Simulation summary

La3Ni2N3P2 (I4/mmm, #139), (100) slab, 5.7 Å film
functional: r2SCAN+rVV10
density of states within about 0.2 eV of the Fermi level: 0.521 states/eV per atom